DFT results

Within r2SCAN on HSE06 geometries, the Mg_Si–O_N complex in beta-silicon nitride (charge +1, spin 1, on the N site with 3 Si at a mean 1.74 Å, about C1 symmetry, nucleus: Si with 4 N at 1.71 to 1.74 Å, 1.74 Å from the atom with the most spin) (remark: the isotropic part lacks core polarization) is found to have an A_iso(²⁹Si) of 14.2 MHz and an anisotropic HF interaction constant b for ²⁹Si (defined by A∥ = a + 2b) of -0.13 MHz.

Within r2SCAN+rVV10, the etch step (*Ge)2(*SiH)GeF + HF(g) + H2O(g) → (*Ge)2GeF2 + *SiH2 + H2O(g) (HF breaking the Ge-Si dimer bond, with H2O as the proton's relay) on H-terminated Si₀.₅Ge₀.₅(100)-(2×1) surface with one H per dimer atom (1.22 nm² slab cell) (remark: not checked against measurements; one random arrangement of the alloy) is found to have an E_coads of both molecules before reaction (negative if bound) of -1.00 eV, a reaction energy from the separated reactants to the separated products of -0.82 eV, an energy of reaction from the isolated reactants to the adsorbed products, without desorption of -1.14 eV and an energy to desorb the gaseous product of 0.32 eV.

Within r2SCAN-D4//ωB97X-D3(BJ), the Br⁻ + Zn channel in DEA to gaseous ZnBr (remark: not checked against measurements) is found to have a thermochemical threshold at 0 K of -1.44 eV.

Within transition-state theory on RPBE with r2SCAN+rVV10's prefactor, a single Co adatom on the Cu_0.75Sn_0.25 top layer of Cu(100) (remark: not checked against measurements; the adatom is metastable, as it's lower once it enters or rearranges the surface; the added element's arrangement is assumed; the prefactor is assumed, and may be tenfold off) is found to have an atomic exchange rate per path, adatom with surface atom, at 25 °C of 3.7e+07 s⁻¹, an atomic exchange rate per path, adatom with surface atom, at 100 °C of 3.9e+08 s⁻¹, an atomic exchange rate per path, adatom with surface atom, at 250 °C of 5.8e+09 s⁻¹ and an atomic exchange rate per path, adatom with surface atom, at 400 °C of 2.6e+10 s⁻¹.

Within LDA, Hf₀.₅Zr₀.₅O₂ (polar orthorhombic Pca2₁) doped with Ca on 3.12% of the cation sublattice and charge-balanced by vacancies on 1.56% of O sites ((001) film, 0% biaxial strain, Zr₁₆Hf₁₅CaO₆₃ SQS cell, single domain, axis 1 = long axis, axis 3 ∥ P (fluorite reference)) (remark: not checked against measurements) is found to have an elastic stiffness coefficient c11 (Voigt notation) of 397 GPa, an elastic stiffness coefficient c22 (Voigt notation) of 391 GPa, an elastic stiffness coefficient c33 (Voigt notation) of 384 GPa, an elastic stiffness coefficient c23 (Voigt notation) of 135 GPa, an elastic stiffness coefficient c13 (Voigt notation) of 135 GPa and an elastic stiffness coefficient c12 (Voigt notation) of 166 GPa.

the gas-phase dissociation MoO(NMe2)⁻ → MoO⁻ + NMe2 was studied in ωB97M-V//ωB97X-D3(BJ) (remark: not checked against measurements; a ground state's spin is unsure), where its reaction energy for dissociation at 0 K equals 3.24 eV.

the aqueous conversion of [Ni(C2O4)(H2O)4] (octahedral, triplet, ligand bound by 2 carboxyl O) to [Ni(C2O4)(H2O)3] (square pyramidal, triplet, ligand bound by 2 carboxyl O) (balanced by liquid water; ligand, in any protonation state: oxalate) was studied in PBE0-D3(BJ)/SMD//B3LYP-D4 with no outer waters (remark: not checked against measurements), where its ΔG° at 25 °C equals 19.7 kJ mol⁻¹.

HCl_ad on the NiAl(110) facet terminated by both Al and Ni and already bearing Cl adatoms at an areal density of 8.5 nm⁻² (slab cell with a surface area of 0.94 nm²) was studied in r2SCAN+rVV10//rev-vdW-DF2 (remark: the same calculation in rev-vdW-DF2 missed its lab check on clean surfaces), where its adsorption energy E_ads (negative = bound) equals -0.15 eV and its weakening of adsorption relative to the clean surface (positive if weaker) equals 0.09 eV.

Within LDA, wurtzite AlN with Ca on 25% of the cation sites and Ge on 25% of the cation sites (stress-free, one quasi-random Al24Ca12Ge12N48 cell) (remark: not checked against measurements) is found to have an a of 3.257 Å and a c of 5.140 Å.

Within scalar-relativistic LDA, the nitrogen–silicon neutral-atom pair in isolation (classical trajectories on the repulsive branch of the lowest potential curve found, at the stated c.m. energy) (remark: not checked against measurements; the basis may hold a barely bound electron too tightly) is found to have a diffusion cross-section Q⁽¹⁾ at E = 3000 eV of 0.155 Å².

Within PBEsol ΔSCF on r2SCAN geometries, the Cᵢ defect in α-alumina (charge 0, atom: Al with 5 O at 1.84 to 2.08 Å and 1 C at 1.91 Å, 1.9 Å from the defect) (remark: such values missed their lab check, which had only other elements) is found to have an Al 2p BE shift vs. pristine crystal of -0.96 eV.

the first transition state in the aqueous cleavage of the Si-O bond of Si(OSiH3)2(OH)-OSiH3 (a cluster model of SiO2) by NH2O⁻ (3 further explicit waters, etchant at 1 mol/L, associative path; at this point: Si-O forms and 2 H transfers) was studied in ωB97M-V/SMD//B3LYP-D4, where its Wiberg bond index of the Si–O bond to the leaving group equals 0.61, its intrinsic atomic orbital (IAO) charge on the Si center equals 1.87 e, its q_IAO(leaving O) equals -1.03 e and its Wiberg bond index of the forming Si–O bond equals 0.24.

Within rev-vdW-DF2, the reaction N2* → 2 N* on Mo(321) is found to have a N–N separation in the transition state of the bond undergoing scission of 1.72 Å, a magnitude of the imaginary frequency at the transition state in the rigid-slab approximation of 540 1/cm, a q_Bader(ads) at the TS of -1.84 e and a zero-point vibrational energy correction to the forward reaction barrier of -0.04 eV.

Within rev-vdW-DF2, atomic H adsorbed on Ru(0001) precovered with 11.8 O per nm² (1.02 nm² cell) (remark: this method missed its lab check on clean surfaces) is found to have an E_form (ref. H₂(g)) of -0.14 eV and a weakening of adsorption relative to the clean surface (positive if weaker) of 0.48 eV.

a vacuum-separated ZrO₂ (001) slab containing 8 cation planes and constructed from the non-centrosymmetric orthorhombic structure (space group Pca2_1) (polar axis [001], positive face: F⁻ added, negative face: O → F, 1 each per 27 Å²) was studied in r2SCAN+rVV10 (remark: not checked against measurements), where its cation layer 7–8 spacing (numbering from the +P face) equals 2.517 Å.

Within HSE06 on r2SCAN geometries, an O atom (bonded to 2 In, 1 Ga and 1 Zn; 3.46 Å from the defect) at an O vacancy holding two H (charge +2; as one H on metal and a hydroxyl; the missing O was bonded to 3 In and 1 Ga; nearest metals Ga at 1.9 Å, In at 2.3 Å, In at 2.4 Å, In at 2.6 Å and In at 3.5 Å) in reduced-density amorphous InGaZnO₄ (ρ = 5.53 g cm⁻³) (remark: such values missed their lab check; a learned potential made the glass; includes a lasting rearrangement of the glass) is found to have a ¹⁷O quadrupole coupling constant (C_Q) of 2.02 MHz.

Within HSE06 on r2SCAN geometries, an O atom (bonded to 3 In and 1 Ga at 2.06 to 2.31 Å) in amorphous oxide with a metal composition of In:Ga:Zn = 2:2:1 (melt-quench model no. 5, without defects) (remark: such values missed their lab check; a learned potential made the glass) is found to have a ¹⁷O quadrupole coupling constant (C_Q) of 1.69 MHz.

the gas-phase oxidative addition NiCl2 + HCl → NiHCl3 was studied in ωB97M-V on a saddle from the learned potential OrbMol-v2 (remark: not checked against measurements; DFT didn't confirm this saddle), where its transition-state electronic energy relative to the separated reactants (triplet path) equals 223.2 kJ/mol.

a pair of neutral Ne atoms in vacuum (lowest electronic state found, unrestricted calculation) was studied in scalar-relativistic r2SCAN, where its S² expectation value at an internuclear distance of 0.8 Å equals 0.00, its S² expectation value at an internuclear distance of 0.9 Å equals 2.00, its S² expectation value at an internuclear distance of 1 Å equals 2.00, its S² expectation value at an internuclear distance of 1.1 Å equals 0.00, its S² expectation value at an internuclear distance of 1.2 Å equals 0.00 and its S² expectation value at an internuclear distance of 1.3 Å equals 0.00.

Within transition-state theory on ωB97M-V//r2SCAN+rVV10, (cyclopentadienyl)tris(dimethylamido)hafnium adsorbed on amorphous SiO₂ with a methylated surface, used as a model of SiOCH, having 2.8 Si-CH₃ and 1.4 OH per square nanometer (in-plane cell area 1.45 nm², pressure of the gas 10 Pa) (remark: not checked against measurements; one patch of a glass that a learned potential made; the slab may have a lower form) is found to have a log10 of the equilibrium fractional coverage by the intact molecule at 250 °C, ignoring reactions of -6.4.

BaPdSi (space group P213) (r2SCAN structure) was studied in PBEsol + Boltzmann transport with a constant mean free path (remark: not checked against measurements), where its transverse ordinary magnetoresistance Δρ/ρ0 (three-axis mean, B × mean free path = 100 T·nm) equals 0.98 %, its transverse ordinary magnetoresistance Δρ/ρ0 (three-axis mean, B × mean free path = 1000 T·nm) equals 51 %, its longitudinal Lorentz-force magnetoresistance Δρ/ρ0 (three-axis mean, B × mean free path = 100 T nm) equals 0.42 % and its longitudinal Lorentz-force magnetoresistance Δρ/ρ0 (three-axis mean, B × mean free path = 1000 T nm) equals 15 %.

Within DD-PBE0 on HSE06 geometries, the N_O defect in cubic yttrium oxide (space group Ia-3, cubic) (charge +3, spin 1, about C1 symmetry, nucleus: N with 1 O at 1.26 Å and 3 Y at 2.45 to 2.72 Å, part of the defect and with the most spin) (remark: this charge is never the stable one) is found to have an a_iso(¹⁴N) of 21.2 MHz, a nitrogen-14 anisotropic hyperfine parameter (A∥ − a)/2 of -18.4 MHz, a ¹⁴N nuclear quadrupole coupling constant of 1.96 MHz and a Voronoi spin population of the atom of 1.312 electrons.

Within r2SCAN+rVV10 with HSE06 band edges, the C_Se defect in 2H-tungsten diselenide (optimal growth conditions for doping, C at 0 eV and Se at -0.72 eV on a chemical-potential scale where the pure elements are 0) (remark: not checked against measurements) is found to have an energy of formation for net charge 0 with the electron chemical potential at the VBM of 2.44 eV, an energy of formation for net charge -1 with the electron chemical potential at the VBM of 3.25 eV and a formation energy with the Fermi level at midgap of 2.44 eV.

Within CCSD(T)//ωB97X-D3(BJ), the gas-phase ion-pair formation e⁻ + PbMe2 → PbMe⁺ + CH3⁻ + e⁻ (remark: not checked against measurements) is found to have a thermochemical threshold at 0 K of 8.59 eV.

Interstitial N in diamond cubic Si (space group Fd-3m) (charge 0, spin 1/2, about Cs symmetry) was studied in DD-PBE0 on HSE06 geometries, where its N↑ − N↓ summed over all N atoms equals 0.02 electrons and its N↑ − N↓ summed over all Si atoms equals 0.98 electrons.

Within r2SCAN+rVV10 on rescaled r2SCAN geometries, Cl at a vacancy trap site in rhodium (space group Fm-3m, cubic) (Cl coordinated by 12 Rh) (remark: not checked against measurements; the small cell strains the interstitial, raising its energy) is found to have an interstitial Cl–vacancy binding energy without zero-point correction (positive = attractive) of 4.62 eV and an energy released when the vacancy captures an interstitial Cl atom (positive if exothermic, with r²SCAN zero-point correction) of 4.67 eV.

Within harmonic transition-state theory on optB88-vdW//rev-vdW-DF2, the reaction Ti(CH3CH(CH3)O)2(NH3)* → Ti(CH3CH(CH3)O)2(NH2)* + H* on N/Ti-terminated TiN(100) (remark: the same calculation in rev-vdW-DF2 missed its lab check on barriers; the barrier may be too low, as DFT didn't follow the whole path) is found to have a decadic logarithm of the forward rate coefficient in s⁻¹ at 200 °C of 8.7, a decadic logarithm of the forward rate coefficient in s⁻¹ at 300 °C of 9.3, a decadic logarithm of the forward rate coefficient in s⁻¹ at 400 °C of 9.7 and a 300 °C reverse rate constant per site at unit coverages, log10(k/s⁻¹) of 5.4.

An O atom (bonded to 3 In; 3.21 Å from the defect) at an O vacancy (charge +2; the missing O was bonded to 4 In; nearest metals In at 2.3 Å, In at 2.5 Å, In at 2.5 Å, In at 2.6 Å and In at 3.1 Å) in In₂O₃ with an amorphous structure was studied in HSE06 on r2SCAN geometries (remark: such values missed their lab check; a learned potential made the glass), where its ¹⁷O quadrupole coupling constant (C_Q) equals 4.72 MHz.

Within G0W0 from r2SCAN + r2SCAN relaxation energies, the Cr_In defect in ordered In₀.₁₂₅Al₀.₈₇₅N (space group Cm, monoclinic) (alloy with ordered site occupancies) (remark: less sure for a partly filled d or f shell; a charge may not be stable; an unsure finite-size correction; the host's gap may be too narrow; not converged with the cell's size; not checked against measurements) is found to have a (3+/2+) charge transition level above the VBM of 0.26 eV.

Within r²SCAN, an In atom (bonded to 5 O; to 6 O without the defect; 3.31 Å from the defect) at interstitial H (charge +1; as a hydroxyl; nearest metals Ga at 2.4 Å, Zn at 2.5 Å, Ga at 3.2 Å, In at 3.3 Å and In at 3.6 Å) in amorphous In-Ga-Zn oxide (In:Ga:Zn = 1:1:2) (remark: not checked against measurements; a learned potential made the glass; without the cell's charged background, about 0.2 eV higher per unit of positive charge; with the core hole its sign may differ) is found to have an In 1s XPS binding energy shift (initial-state approximation) referenced to the mean of all In sites in the defect-free film of 0.03 eV and an initial-state In 1s core-level binding energy shift relative to the same atom in the defect-free structure of 0.26 eV.

Within PBEsol, planar-constrained hexagonal h-GaN with 16.7% of the cations replaced by Er (zero pressure, one Ga₄₀Er₈N₄₈ SQS) (remark: not checked against measurements) is found to have an a of 3.422 Å and a c of 4.715 Å.

An O vacancy (charge +1; the missing O was bonded to 2 In and 1 Ga; nearest metals In at 2.1 Å, In at 2.3 Å, Ga at 3.3 Å, In at 3.4 Å and In at 3.6 Å) in a-In-Ga-O (cation ratio In:Ga = 1:1) was studied in HSE06 (remark: not checked against measurements; a learned potential made the glass; it may ionize in a larger cell), where its relative energy E_rel (zero at the mean of the two neighboring charge states, positive for a never-stable form) equals 0.29 eV.